Calculated properties

[r²SCAN] TbB2C2 (P4/mbm), interstitial H (remark: 4f moments left out): H binding energy (one added atom) = -0.48 eV, ΔV on adding one H atom = 2.5 Å³, net cell magnetic moment change ΔM for one added H atom = 0.00 Bohr magnetons
[r²SCAN+rVV10] MgZn2SnPN5 (#4): net magnetization = 0.0 μ_B/atom